Calculated properties

crystal, space group, system, functional, remark, result
Ni5Al3, Cmmm, "antisite disorder, long-range order parameter 0.00, where 1 is ordered and 0 random", GGA-PBEsol, "a cell changed shape, which a film might not allow", density 6.71 g/cm³; volume change from the perfect crystal with as many sites (uncertain by 0.5 points or more) 2.6 %
solid Ba(C5Me5)2(thf)2, -, C2/c molecular crystal with 4 formula units in the primitive unit cell, rev-vdW-DF2, -, density 1.354 g/cm³; lattice constant along the unique axis 20.418 Å
wurtzite-type GaN with calcium substituted on 16.7% and germanium on 16.7% of the cation sites, -, "fully relaxed Ga₃₂Ca₈Ge₈N₄₈ supercell, one special quasi-random structure", r²SCAN+rVV10, -, density 5.411 g/cm³; effective polar phonon frequency (perpendicular to c) 501 cm-1; effective polar phonon frequency (along c) 478 cm-1
tetragonal (P42/nmc) HfO2 with Ce on 6.25% of the cation sites, -, "clamped to the polar phase's (001) plane at -3% biaxial strain, in its own lowest orientation, one quasi-random Hf30Ce2O64 cell", r²SCAN+rVV10, -, density 10.567 g/cm³; effective polar phonon frequency 188 cm-1
tetragonal titanium trialuminide, I4/mmm, "randomly placed Al vacancies, D0₂₂-type, defect concentration 16% on the aluminum sublattice, 12.0 per 100 sites overall", GGA-PBEsol, "the lattice partly rebuilt itself on relaxing; a cell changed shape, which a film might not allow; not fully relaxed", density 3.27 g/cm³; volume change from the perfect crystal with as many sites (uncertain by 0.5 points or more) -5.7 %
solid Hf(C8H14NO2)2(OtBu)2 (C8H14NO2 has SMILES CC1(C)COC(C(C)(C)[O-])=N1), -, P21/c molecular crystal with 4 formula units in the primitive unit cell, rev-vdW-DF2, -, density 1.462 g/cm³; lattice constant along the unique axis 18.733 Å
polar o-Hf₀.₅Zr₀.₅O₂ with 6.25% of the cations replaced by La and 1.56% of the O sites left vacant as compensation, -, "(111) film, 0% biaxial strain, one Hf₁₅Zr₁₅La₂O₆₃ SQS", r²SCAN+rVV10, -, density 8.092 g/cm³; effective polar phonon frequency 295 cm-1
"polar orthorhombic (Pca2_1) HfO₂, Si on 3.12% of cation sites, uncompensated O vacancies on 3.12% of O sites", -, "fully relaxed Hf₃₁SiO₆₂ supercell, one special quasi-random structure", r²SCAN+rVV10, -, density 10.402 g/cm³; effective polar phonon frequency 313 cm-1